Calculated properties

Mn3Sb, (111) film, about 9 Å thick, with Ni for the outermost Mn by rMS-RPBEl -> magnetic moment 1.2 μB per atom
KHBr2 (P63/mmc) by MACE-MPA-0+D3(BJ) (machine-learned potential) (remark: without LO-TO splitting) -> ω_max(Γ) 1842 cm⁻¹
Co₂Pt, film, in (110) orientation,, about 7 Å thick ({100} on the underlying cubic axes), with Fe for the outermost Co by HSE (remark: doubtful: the cells may be in different spin or electronic states, so their differences needn't come from the stated change) -> electronic DOS in a window of about ±0.2 eV centered on the Fermi energy 0.332 states/eV per atom, DOS spin polarization near EF -39.60 %, highest spin moment of any atom 3.419 μ_B
MgSn2HgTe4 (P2/m), neutral Sn vacancy (site 2 of 2), 32-atom cell by GGA-PBEsol -> electronic DOS in a window of about ±0.4 eV centered on the Fermi energy 0.294 states/eV per atom
monoclinic O₄TiV (P2₁/m, no. 11) by SevenNet-l3i5 (machine-learned potential) -> lowest zone-center optical phonon frequency (negative if imaginary) 27.22 cm⁻¹
Zr4Co (Ibam), (010) surface, 18.9 Å film by GGA-PBEsol -> theoretical bandgap energy 0.0 eV
monoclinic Pd₈SbSe₂ (1 0 0) (C2/m, no. 12), 13.9 Å film by HISS -> theoretical bandgap energy 0.0 eV
orthorhombic BaGa₆Mg₂ (Immm, no. 71) by r²SCAN -> formation energy -0.3 eV/atom
trigonal Ge₅Si (P31m, no. 157), point defect P_Si, 1 in 6 by HSE -> theoretical widest band gap in the vicinity of the Fermi level 0.378 eV, theoretical E_gap (HOMO-LUMO) 0.000 eV
Rh4Zn3Sb (I4/mmm), (100) surface, 6.5 Å film by HSE (remark: doubtful: it includes the strain energy of another functional's geometry) -> surface formation energy 1.6 J/m^2
trigonal BeCdTe₃Zn (P3m1, no. 156) by DFT-LDA -> theoretical widest band gap in the vicinity of the Fermi level 0.946 eV, theoretical E_gap (HOMO-LUMO) 0.946 eV
FeCl4 (Cmmm), neutral Fe vacancy, 40-atom cell by SCAN+rVV10 -> total spin magnetic moment of the cell 6.001 μ_B, highest spin moment of any atom 3.283 μ_B